LDA (VWN) gives NbS [P63/mmc] (started as wurtzite) (remark: doubtful: it includes the strain energy of another functional's geometry) a total energy with respect to the NiAs structure type of 539.4 meV per atom.

OFR2 predicts that SnTe [P63/mmc] (started as wurtzite) (remark: doubtful: it includes the strain energy of another functional's geometry) has a total energy with respect to the NiAs structure type of 109.5 meV per atom.